Relaxed structures from a DFT study of Ge on La's site in La2O3 (P-3m1)

They can include metastable forms, forms that only their symmetry keeps from distorting, and reference structures, such as a clean host or a free molecule. Many lattices were held, and may come from another functional. Learned potentials proposed many of the starting structures, and made any amorphous part.

A supercell with the defect (1 Ge, 47 La and 72 O atoms, charge -2, net moment 1 μB), relaxed in HSE06:
120
Lattice="0 13.6321 0 11.8057 -6.816 0 0 -6.816 -12.254" pbc="T T T"
O 9.839 -10.207 -12.226
O 1.967 -3.445 -12.222
O 5.904 -3.406 -12.228
O 0.046 -0.093 -12.246
O 2.007 3.029 -12.194
O 4.154 -6.654 -12.116
O 11.594 0.207 -12.087
La 1.959 5.705 -10.891
La 9.838 -7.982 -10.751
La 5.849 -7.909 -10.754
La 7.878 -4.525 -10.753
La 9.888 -1.073 -10.766
La 0.063 2.237 -10.759
La 11.794 -11.375 -10.702
La 3.957 -4.562 -10.712
La 1.958 -1.191 -10.688
La 5.904 -1.153 -10.75
La 3.867 2.24 -10.739
La 7.858 2.279 -10.741
O 9.846 -5.688 -10.171
O 7.907 -2.257 -10.153
O 0.044 4.546 -10.173
O 3.877 4.549 -10.152
O 7.834 -9.081 -10.142
O 1.973 -5.716 -10.077
O 5.884 1.128 -10.147
O 11.787 -9.086 -10.017
O 5.946 -5.642 -10.03
O 3.948 -2.273 -10.038
O 1.96 1.032 -9.982
O 9.803 1.187 -10.017
O 9.804 -7.963 -8.356
O 7.882 -4.509 -8.362
O 7.85 2.289 -8.36
O 5.85 -7.944 -8.332
O 5.934 -1.159 -8.349
O 9.878 -1.122 -8.344
O 0.03 2.287 -8.339
O 3.891 2.286 -8.317
O 1.965 5.668 -8.282
O 0.036 -4.529 -8.201
O 3.917 -4.54 -8.23
O 1.965 -1.201 -8.22
La 9.851 -5.675 -7.688
La 7.909 -2.268 -7.684
La 5.885 1.14 -7.682
La 0.004 4.535 -7.686
La 3.92 4.527 -7.684
La 7.841 4.535 -7.676
La 1.971 7.893 -7.655
La 11.74 -9.033 -7.585
La 5.948 -5.662 -7.645
La 3.987 -2.24 -7.6
La 1.955 1.078 -7.571
La 9.805 1.173 -7.632
O 11.497 -6.685 -6.28
O 4.254 0.135 -6.257
O 9.696 3.384 -6.264
O 7.827 -6.791 -6.179
O 5.999 -3.436 -6.186
O 9.776 -3.355 -6.173
O 7.888 0.006 -6.159
O 5.96 3.453 -6.163
O 11.802 -0.076 -6.108
O 1.957 3.354 -6.124
O 3.946 6.781 -6.089
O 2.037 -3.5 -5.926
La 5.917 -1.077 -4.66
La 9.81 -7.896 -4.622
La 3.943 -4.712 -4.617
La 7.862 -4.512 -4.618
Ge 2.143 -2.01 -4.619
La 9.846 -1.171 -4.625
La 0.029 2.184 -4.587
La 3.91 2.18 -4.591
La 7.887 2.301 -4.613
La 1.958 5.566 -4.616
La 5.895 5.633 -4.624
La 0.022 8.983 -4.571
O 3.986 -2.336 -4.123
O 11.777 -2.33 -3.957
O 7.854 -2.245 -3.953
O 9.816 1.102 -3.964
O 3.956 4.484 -3.964
O 1.985 7.812 -3.958
O 5.944 7.906 -3.955
O 9.799 -5.64 -3.927
O 5.947 1.153 -3.936
O 11.417 4.322 -3.949
O 7.868 4.563 -3.943
O 1.97 1.245 -3.845
O 7.832 -4.5 -2.156
O 9.823 -1.154 -2.164
O 5.824 -1.146 -2.22
O 7.894 2.297 -2.163
O 1.969 5.571 -2.189
O 5.905 5.661 -2.157
O 0.009 8.962 -2.17
O 3.957 9.02 -2.23
O 11.782 -4.555 -2.14
O 3.965 2.254 -2.141
O 9.841 5.736 -2.135
La 3.926 -2.37 -1.573
La 11.762 4.444 -1.643
La 9.816 -5.646 -1.485
La 11.786 -2.294 -1.515
La 7.813 -2.243 -1.532
La 5.915 1.13 -1.501
La 9.816 1.118 -1.519
La 1.963 1.172 -1.528
La 3.951 4.513 -1.518
La 7.906 4.557 -1.519
La 1.989 7.861 -1.511
La 5.921 7.934 -1.513
O 1.952 -1.16 -1.238
O 5.798 -3.376 -0.097
O 7.822 0 -0.066
O 9.899 3.411 -0.114
O 3.901 6.76 -0.017
O 7.867 6.862 -0.018
